hybrid DFT (HSE06) gives the point defect Ge_La in hexagonal La₂O₃ (charge -2, spin 1/2, about C1 symmetry, nucleus: La with 7 O at 2.34 to 2.88 Å and 1 Ge at 3.25 Å, 3.25 Å from the atom with the most spin) (remark: this charge is never the stable one) a spin density integrated over the atom's Voronoi cell of 0.014 electrons, a N_d↑ − N_d↓ in the atom's PAW sphere of 0.004 electrons and a f-electron spin density integrated over the atomic PAW sphere of 0.003 electrons. PBEsol on HSE06 geometries predicts that Hf_Si-Sn_Si in alpha-quartz SiO₂ (space group No. 154) (charge -1, spin 1/2, about C1 symmetry, nucleus: Sn with 4 O at 1.99 to 2.06 Å, part of the defect and with the most spin) (remark: a lower, rearranged state exists) has a spin density integrated over the atom's Voronoi cell of 0.420 electrons. hybrid DFT (HSE06) predicts that Al_Hf-W_Hf in HfZrO₄ (space group No. 7) (polar orthorhombic phase, Hf and Zr in alternate (001) planes, charge 0, spin 1/2, about C1 symmetry, nucleus: Zr with 7 O at 2.06 to 2.27 Å, 3.39 Å from the atom with the most spin) has a spin density integrated over the atom's Voronoi cell of 0.007 electrons, a local s-channel spin population (PAW-sphere projection) of 0.002 electrons and a N_d↑ − N_d↓ in the atom's PAW sphere of 0.005 electrons. r²SCAN on HSE06 geometries predicts that F_O-Y_Hf in monoclinic HfO₂ (space group No. 14) (charge -1, spin 1/2, on the O site with 3 Hf at a mean 2.08 Å, about C1 symmetry, nucleus: Y with 6 O at 2.15 to 2.33 Å and 1 F at 2.24 Å, part of the defect, 4.22 Å from the atom with the most spin) has a spin density integrated over the atom's Voronoi cell of 0.000 electrons. hybrid DFT (HSE06) gives the point defect Hg_Ti in tetragonal SrTiO₃ (charge -1, spin 1/2, about C1 symmetry, nucleus: Hg with 6 O at 2.09 to 2.26 Å, part of the defect and with the most spin) (remark: this charge is never the stable one; some of the distortion may be the host's own) a spin density integrated over the atom's Voronoi cell of 0.274 electrons, a local s-channel spin population (PAW-sphere projection) of -0.025 electrons, an integrated p spin density inside the atomic PAW sphere of -0.019 electrons and a N_d↑ − N_d↓ in the atom's PAW sphere of 0.299 electrons. DD-PBE0 on HSE06 geometries gives Si_Al-Nᵢ in 2H-AlN (charge +1, spin 1/2, about Cs symmetry, nucleus: Si with 4 N at 1.70 to 1.76 Å, part of the defect, 1.7 Å from the atom with the most spin) a spin density integrated over the atom's Voronoi cell of 0.014 electrons. DD-PBE0 on HSE06 geometries gives the point defect Ca_Sn in rutile SnO₂ (charge 0, spin 1, about C2v symmetry, nucleus: Sn with 6 O at 1.96 to 2.14 Å, 2.14 Å from the atom with the most spin, mean of 2 alike) a spin density integrated over the atom's Voronoi cell of -0.006 electrons. r²SCAN on HSE06 geometries predicts that Al_Y-Hf_Y in bixbyite Y₂O₃ (charge 0, spin 1/2, on the Y site with 6 O at a mean 2.28 Å and the Y site with 6 O at a mean 2.28 Å, about C1 symmetry, nucleus: Y with 6 O at 2.26 to 2.35 Å, 3.8 Å from the atom with the most spin) has a spin density integrated over the atom's Voronoi cell of 0.118 electrons.